Relaxed structures from a DFT study of CH3 adsorbed on Al-terminated RuAl(100) precovered with 11.2 CO per nm²

They can include metastable forms and reference structures, such as a clean host or a free molecule. Learned potentials proposed many of the starting structures, and made any amorphous part.

A slab (Al48C13H3O12Ru36), relaxed in rev-vdW-DF2 with the first 48 atoms held:
112
Lattice="10.7907 0 0 -4.1503 9.9606 0 0 0 25" pbc="T T F"
Al 0 0 6
Al 4.15 0.83 6
Al 8.3 1.66 6
Al 1.66 2.49 6
Al 5.81 3.32 6
Al -0.83 4.15 6
Al 3.32 4.98 6
Al 7.471 5.81 6
Al 0.83 6.64 6
Al 4.98 7.471 6
Al -1.66 8.3 6
Al 2.49 9.131 6
Ru 2.075 0.415 7.496
Ru 6.225 1.245 7.496
Ru -0.415 2.075 7.496
Ru 3.735 2.905 7.496
Ru 7.886 3.735 7.496
Ru 1.245 4.565 7.496
Ru 5.395 5.395 7.496
Ru -1.245 6.225 7.496
Ru 2.905 7.056 7.496
Ru 7.055 7.886 7.496
Ru 0.415 8.716 7.496
Ru 4.565 9.546 7.496
Al 0 0 8.993
Al 4.15 0.83 8.993
Al 8.3 1.66 8.993
Al 1.66 2.49 8.993
Al 5.81 3.32 8.993
Al -0.83 4.15 8.993
Al 3.32 4.98 8.993
Al 7.471 5.81 8.993
Al 0.83 6.64 8.993
Al 4.98 7.471 8.993
Al -1.66 8.3 8.993
Al 2.49 9.131 8.993
Ru 2.075 0.415 10.489
Ru 6.225 1.245 10.489
Ru -0.415 2.075 10.489
Ru 3.735 2.905 10.489
Ru 7.886 3.735 10.489
Ru 1.245 4.565 10.489
Ru 5.395 5.395 10.489
Ru -1.245 6.225 10.489
Ru 2.905 7.056 10.489
Ru 7.055 7.886 10.489
Ru 0.415 8.716 10.489
Ru 4.565 9.546 10.489
Al 0.023 0.006 12.021
Al 4.124 0.823 12.002
Al 8.331 1.664 11.966
Al 1.661 2.461 12.004
Al 5.796 3.319 11.967
Al -0.827 4.117 11.966
Al 3.324 4.969 11.967
Al 7.465 5.83 11.973
Al 0.824 6.669 11.961
Al 4.993 7.477 11.974
Al -1.666 8.325 12.006
Al 2.476 9.126 11.97
Ru 6.258 1.253 13.448
Ru 1.236 4.592 13.443
Ru -0.4 2.05 13.549
Ru 3.721 2.887 13.534
Ru 7.888 3.738 13.467
Ru 5.392 5.393 13.465
Ru -1.237 6.197 13.454
Ru 2.894 7.056 13.47
Ru 7.063 7.914 13.539
Ru 0.4 8.729 13.545
Ru 4.556 9.545 13.484
Ru 2.058 0.413 13.999
Al 8.281 1.679 14.835
Al 5.827 3.341 14.823
Al -0.851 4.152 14.835
Al 3.323 4.995 14.827
Al 7.458 5.804 14.824
Al 0.846 6.623 14.84
Al 4.961 7.445 14.821
Al 2.519 9.123 14.836
Al 4.379 0.88 14.912
Al 1.6 2.718 14.919
Al -1.621 8.078 14.922
Al 6.387 9.9 15.153
C 2.11 0.444 15.828
C 8.093 1.681 16.848
C 5.943 3.576 16.811
C -1.122 4.244 16.825
C 3.416 4.832 16.821
C 7.402 5.989 16.817
C 1.012 6.363 16.825
C 4.846 7.27 16.831
C 2.508 8.96 16.839
C 4.665 1.021 16.935
C 1.415 2.927 16.933
C -1.349 7.944 16.94
O 2.243 0.493 17.012
C 6.239 9.83 17.16
H 5.225 9.6 17.503
H -0.121 0.818 17.64
H 6.898 9.061 17.594
O 7.989 1.709 17.991
O 6.001 3.663 17.958
O -1.236 4.258 17.972
O 3.467 4.761 17.97
O 7.365 6.09 17.965
O 1.076 6.26 17.972
O 4.792 7.167 17.972
O 2.504 8.88 17.989
O 4.867 1.098 18.062
O 1.293 3.069 18.065
O -1.221 7.83 18.073

A slab (Al48C13H3O12Ru36), relaxed in rev-vdW-DF2 with the first 48 atoms held:
112
Lattice="10.7907 0 0 -4.1503 9.9606 0 0 0 25" pbc="T T F"
Al 0 0 6
Al 4.15 0.83 6
Al 8.3 1.66 6
Al 1.66 2.49 6
Al 5.81 3.32 6
Al -0.83 4.15 6
Al 3.32 4.98 6
Al 7.471 5.81 6
Al 0.83 6.64 6
Al 4.98 7.471 6
Al -1.66 8.3 6
Al 2.49 9.131 6
Ru 2.075 0.415 7.496
Ru 6.225 1.245 7.496
Ru -0.415 2.075 7.496
Ru 3.735 2.905 7.496
Ru 7.886 3.735 7.496
Ru 1.245 4.565 7.496
Ru 5.395 5.395 7.496
Ru -1.245 6.225 7.496
Ru 2.905 7.056 7.496
Ru 7.055 7.886 7.496
Ru 0.415 8.716 7.496
Ru 4.565 9.546 7.496
Al 0 0 8.993
Al 4.15 0.83 8.993
Al 8.3 1.66 8.993
Al 1.66 2.49 8.993
Al 5.81 3.32 8.993
Al -0.83 4.15 8.993
Al 3.32 4.98 8.993
Al 7.471 5.81 8.993
Al 0.83 6.64 8.993
Al 4.98 7.471 8.993
Al -1.66 8.3 8.993
Al 2.49 9.131 8.993
Ru 2.075 0.415 10.489
Ru 6.225 1.245 10.489
Ru -0.415 2.075 10.489
Ru 3.735 2.905 10.489
Ru 7.886 3.735 10.489
Ru 1.245 4.565 10.489
Ru 5.395 5.395 10.489
Ru -1.245 6.225 10.489
Ru 2.905 7.056 10.489
Ru 7.055 7.886 10.489
Ru 0.415 8.716 10.489
Ru 4.565 9.546 10.489
Al -0.813 4.129 11.941
Al 3.344 4.954 11.949
Al 0.824 6.665 11.946
Al 4.126 0.822 11.986
Al 8.33 1.655 11.985
Al 1.694 2.454 11.98
Al 5.8 3.299 11.968
Al 7.442 5.862 11.954
Al 4.993 7.488 11.973
Al -1.695 8.333 11.991
Al 2.475 9.123 11.976
Al 6.62 9.958 12.029
Ru 7.894 3.792 13.417
Ru 1.271 4.577 13.408
Ru -1.262 6.22 13.429
Ru -0.348 2.07 13.498
Ru 3.749 2.865 13.546
Ru 5.394 5.39 13.469
Ru 2.911 7.027 13.456
Ru 0.367 8.723 13.523
Ru 6.291 1.207 13.573
Ru 7.021 7.944 13.558
Ru 4.427 9.579 13.691
Ru 2.042 0.414 14.007
Al 5.849 3.363 14.81
Al -0.768 4.257 14.792
Al 3.334 4.982 14.824
Al 7.452 5.822 14.818
Al 0.799 6.552 14.797
Al 4.328 0.849 14.917
Al 1.624 2.726 14.912
Al 4.971 7.399 14.859
Al -1.645 8.082 14.918
Al 8.599 2.132 14.971
Al 2.288 8.749 14.999
C 7.395 0.531 15.113
Al 6.389 9.929 15.172
C 2.087 0.454 15.838
O 7.718 1.18 16.242
C -1.207 3.884 16.715
C 6.157 3.342 16.817
C 3.529 4.905 16.817
C 7.493 5.878 16.82
C 0.84 6.134 16.764
C 4.697 0.864 16.943
C 1.502 2.995 16.919
C 4.978 7.33 16.878
C -1.352 7.961 16.936
O 2.227 0.518 17.022
C 2.358 8.548 17
C 10.299 0.065 17.163
H 5.104 9.846 17.444
H -0.247 1.066 17.55
H 6.786 9.318 17.713
O -1.394 3.675 17.84
O 0.846 5.944 17.905
O 6.287 3.377 17.956
O 3.648 4.829 17.962
O 7.496 5.919 17.971
O 5.025 7.259 18.023
O 4.928 0.907 18.063
O 1.418 3.161 18.051
O -1.221 7.855 18.069
O 2.358 8.495 18.148

A slab (Al48C13H3O12Ru36), relaxed in rev-vdW-DF2 with the first 48 atoms held:
112
Lattice="10.7907 0 0 -4.1503 9.9606 0 0 0 25" pbc="T T F"
Al 0 0 6
Al 4.15 0.83 6
Al 8.3 1.66 6
Al 1.66 2.49 6
Al 5.81 3.32 6
Al -0.83 4.15 6
Al 3.32 4.98 6
Al 7.471 5.81 6
Al 0.83 6.64 6
Al 4.98 7.471 6
Al -1.66 8.3 6
Al 2.49 9.131 6
Ru 2.075 0.415 7.496
Ru 6.225 1.245 7.496
Ru -0.415 2.075 7.496
Ru 3.735 2.905 7.496
Ru 7.886 3.735 7.496
Ru 1.245 4.565 7.496
Ru 5.395 5.395 7.496
Ru -1.245 6.225 7.496
Ru 2.905 7.056 7.496
Ru 7.055 7.886 7.496
Ru 0.415 8.716 7.496
Ru 4.565 9.546 7.496
Al 0 0 8.993
Al 4.15 0.83 8.993
Al 8.3 1.66 8.993
Al 1.66 2.49 8.993
Al 5.81 3.32 8.993
Al -0.83 4.15 8.993
Al 3.32 4.98 8.993
Al 7.471 5.81 8.993
Al 0.83 6.64 8.993
Al 4.98 7.471 8.993
Al -1.66 8.3 8.993
Al 2.49 9.131 8.993
Ru 2.075 0.415 10.489
Ru 6.225 1.245 10.489
Ru -0.415 2.075 10.489
Ru 3.735 2.905 10.489
Ru 7.886 3.735 10.489
Ru 1.245 4.565 10.489
Ru 5.395 5.395 10.489
Ru -1.245 6.225 10.489
Ru 2.905 7.056 10.489
Ru 7.055 7.886 10.489
Ru 0.415 8.716 10.489
Ru 4.565 9.546 10.489
Al 4.157 0.83 12.005
Al 8.286 1.653 12.003
Al 1.682 2.489 11.967
Al 5.816 3.298 11.994
Al -0.84 4.142 11.972
Al 3.328 4.951 11.957
Al 7.474 5.81 11.972
Al 0.823 6.651 11.966
Al 4.981 7.502 11.965
Al -1.652 8.303 11.973
Al 2.492 9.159 12.003
Al 6.61 9.956 11.983
Ru 5.39 5.42 13.448
Ru 2.913 7.027 13.437
Ru 2.017 0.402 13.479
Ru -0.384 2.077 13.478
Ru 3.756 2.889 13.533
Ru 7.87 3.72 13.522
Ru 1.262 4.564 13.465
Ru -1.242 6.218 13.47
Ru 7.042 7.905 13.489
Ru 0.428 8.73 13.53
Ru 4.558 9.565 13.555
Ru 6.211 1.238 13.994
Al 1.651 2.504 14.841
Al -0.803 4.16 14.825
Al 3.308 4.997 14.836
Al 7.476 5.838 14.825
Al 0.827 6.62 14.827
Al 4.999 7.453 14.834
Al -1.679 8.274 14.822
Al 3.895 0.769 14.921
Al 8.511 1.722 14.921
Al 5.764 3.546 14.917
Al 2.558 8.894 14.914
Al -4.138 9.952 15.073
C 6.175 1.202 15.815
C 1.891 2.649 16.843
C -0.472 4.296 16.8
C 3.119 5.333 16.806
C 7.638 5.466 16.789
C 0.711 6.867 16.814
C 5.353 7.257 16.811
C -1.908 7.998 16.8
C 3.707 0.499 16.937
C 8.492 2.114 16.949
C 5.451 3.676 16.919
C 2.83 8.694 16.918
O 6.138 1.156 17.01
C 10.681 0.181 17.081
H -0.027 1.241 17.359
H 5.556 9.806 17.468
H -3.508 9.628 17.69
O -0.346 4.352 17.945
O 7.727 5.3 17.927
O 5.514 7.175 17.947
O -2.005 7.877 17.94
O 2.04 2.766 17.978
O 3.052 5.458 17.951
O 0.644 6.984 17.96
O 2.997 8.553 18.045
O 3.545 0.356 18.064
O 8.47 2.384 18.06
O 5.309 3.781 18.054

A slab (Al48C13H3O12Ru36), relaxed in rev-vdW-DF2 with the first 48 atoms held:
112
Lattice="10.7907 0 0 -4.1503 9.9606 0 0 0 25" pbc="T T F"
Al 0 0 6
Al 4.15 0.83 6
Al 8.3 1.66 6
Al 1.66 2.49 6
Al 5.81 3.32 6
Al -0.83 4.15 6
Al 3.32 4.98 6
Al 7.471 5.81 6
Al 0.83 6.64 6
Al 4.98 7.471 6
Al -1.66 8.3 6
Al 2.49 9.131 6
Ru 2.075 0.415 7.496
Ru 6.225 1.245 7.496
Ru -0.415 2.075 7.496
Ru 3.735 2.905 7.496
Ru 7.886 3.735 7.496
Ru 1.245 4.565 7.496
Ru 5.395 5.395 7.496
Ru -1.245 6.225 7.496
Ru 2.905 7.056 7.496
Ru 7.055 7.886 7.496
Ru 0.415 8.716 7.496
Ru 4.565 9.546 7.496
Al 0 0 8.993
Al 4.15 0.83 8.993
Al 8.3 1.66 8.993
Al 1.66 2.49 8.993
Al 5.81 3.32 8.993
Al -0.83 4.15 8.993
Al 3.32 4.98 8.993
Al 7.471 5.81 8.993
Al 0.83 6.64 8.993
Al 4.98 7.471 8.993
Al -1.66 8.3 8.993
Al 2.49 9.131 8.993
Ru 2.075 0.415 10.489
Ru 6.225 1.245 10.489
Ru -0.415 2.075 10.489
Ru 3.735 2.905 10.489
Ru 7.886 3.735 10.489
Ru 1.245 4.565 10.489
Ru 5.395 5.395 10.489
Ru -1.245 6.225 10.489
Ru 2.905 7.056 10.489
Ru 7.055 7.886 10.489
Ru 0.415 8.716 10.489
Ru 4.565 9.546 10.489
Al 0.011 0.006 11.975
Al 4.153 0.853 12.004
Al 8.273 1.653 11.982
Al 1.668 2.487 12.004
Al 5.792 3.314 12.003
Al -0.807 4.147 11.965
Al 3.325 4.957 11.995
Al 7.459 5.804 11.972
Al 0.834 6.613 11.958
Al 4.987 7.469 11.972
Al -1.665 8.315 11.967
Al 2.49 9.163 11.966
Ru 2.899 7.083 13.441
Ru 0.424 8.681 13.45
Ru 2.095 0.434 13.538
Ru -0.468 2.064 13.483
Ru 7.915 3.726 13.466
Ru 1.265 4.55 13.532
Ru 5.382 5.387 13.53
Ru -1.237 6.219 13.46
Ru 7.062 7.888 13.47
Ru 4.557 9.562 13.488
Ru 6.216 1.259 13.554
Ru 3.728 2.909 13.987
Al -0.85 4.165 14.833
Al 7.49 5.819 14.821
Al 0.815 6.644 14.832
Al 4.987 7.507 14.824
Al -1.658 8.275 14.825
Al 2.505 9.11 14.838
Al 6.633 9.944 14.832
Al 4.212 0.602 14.919
Al 1.417 2.446 14.922
Al 6.034 3.371 14.913
Al 3.279 5.218 14.916
Al 8.318 1.627 15.068
C 3.722 2.912 15.807
C -1.149 4.292 16.815
C 7.383 6.02 16.811
C 0.714 6.498 16.829
C 5.106 7.687 16.814
C -1.587 8.159 16.824
C 2.486 8.787 16.83
C -3.894 9.932 16.836
C 4.286 0.439 16.949
C 1.191 2.641 16.94
C 3.342 5.46 16.936
O 3.726 2.92 17.004
C 6.227 3.464 16.955
C 8.304 1.354 17.07
H 8.729 0.36 17.263
H 7.29 1.307 17.491
H 8.869 2.051 17.703
O -1.272 4.349 17.958
O 7.339 6.098 17.96
O 0.669 6.416 17.978
O 5.149 7.789 17.962
O -1.578 8.121 17.976
O 2.476 8.633 17.97
O -3.732 9.901 17.974
O 4.351 0.323 18.088
O 1.017 2.722 18.07
O 6.369 3.538 18.087
O 3.364 5.621 18.072

A slab (Al48C12O12Ru36), relaxed in rev-vdW-DF2 with the first 48 atoms held:
108
Lattice="10.7907 0 0 -4.1503 9.9606 0 0 0 25" pbc="T T F"
Al 0 0 6
Al 4.15 0.83 6
Al 8.3 1.66 6
Al 1.66 2.49 6
Al 5.81 3.32 6
Al -0.83 4.15 6
Al 3.32 4.98 6
Al 7.471 5.81 6
Al 0.83 6.64 6
Al 4.98 7.471 6
Al -1.66 8.3 6
Al 2.49 9.131 6
Ru 2.075 0.415 7.496
Ru 6.225 1.245 7.496
Ru -0.415 2.075 7.496
Ru 3.735 2.905 7.496
Ru 7.886 3.735 7.496
Ru 1.245 4.565 7.496
Ru 5.395 5.395 7.496
Ru -1.245 6.225 7.496
Ru 2.905 7.056 7.496
Ru 7.055 7.886 7.496
Ru 0.415 8.716 7.496
Ru 4.565 9.546 7.496
Al 0 0 8.993
Al 4.15 0.83 8.993
Al 8.3 1.66 8.993
Al 1.66 2.49 8.993
Al 5.81 3.32 8.993
Al -0.83 4.15 8.993
Al 3.32 4.98 8.993
Al 7.471 5.81 8.993
Al 0.83 6.64 8.993
Al 4.98 7.471 8.993
Al -1.66 8.3 8.993
Al 2.49 9.131 8.993
Ru 2.075 0.415 10.489
Ru 6.225 1.245 10.489
Ru -0.415 2.075 10.489
Ru 3.735 2.905 10.489
Ru 7.886 3.735 10.489
Ru 1.245 4.565 10.489
Ru 5.395 5.395 10.489
Ru -1.245 6.225 10.489
Ru 2.905 7.056 10.489
Ru 7.055 7.886 10.489
Ru 0.415 8.716 10.489
Ru 4.565 9.546 10.489
Al 0.022 0.004 11.979
Al 4.139 0.83 12.001
Al 8.312 1.682 11.962
Al 1.672 2.472 11.996
Al 5.803 3.32 11.981
Al -0.828 4.135 11.963
Al 3.329 4.974 11.976
Al 7.472 5.806 11.971
Al 0.828 6.666 11.97
Al 4.991 7.451 11.963
Al -1.662 8.318 11.996
Al 2.439 9.123 11.955
Ru 4.493 9.532 13.401
Ru 6.249 1.245 13.491
Ru -0.392 2.078 13.516
Ru 3.729 2.889 13.543
Ru 7.898 3.726 13.498
Ru 1.248 4.596 13.461
Ru 5.404 5.395 13.493
Ru -1.234 6.195 13.474
Ru 2.904 7.069 13.492
Ru 7.07 7.883 13.509
Ru 0.382 8.733 13.546
Ru 2.049 0.415 13.989
Al 8.304 1.662 14.842
Al 5.828 3.331 14.849
Al 3.336 5.009 14.839
Al 7.469 5.79 14.844
Al 0.851 6.631 14.847
Al 4.971 7.465 14.834
Al 6.363 9.898 14.766
Al 4.323 0.87 14.934
Al 1.64 2.722 14.922
Al -0.833 4.156 14.852
Al -1.609 8.086 14.923
Al 2.483 9.12 14.853
C 1.714 0.364 15.798
C 8.636 1.355 16.808
C 6.055 3.154 16.844
C 3.73 5.172 16.809
C 7.267 5.817 16.842
C 1.028 6.406 16.838
C 5.171 7.944 16.782
O 1.321 0.298 16.931
C 1.692 2.987 16.937
C -1.018 4.194 16.855
C -1.48 7.923 16.947
C 2.461 9.085 16.866
C 4.227 0.872 16.956
O 8.836 1.234 17.936
O 3.931 5.248 17.942
O 5.317 8.154 17.907
O 6.188 3.086 17.987
O -1.11 4.194 18.003
O 7.154 5.835 17.989
O 1.118 6.305 17.983
O 2.443 9.047 18.017
O 4.203 0.875 18.105
O 1.721 3.192 18.067
O -1.396 7.786 18.083
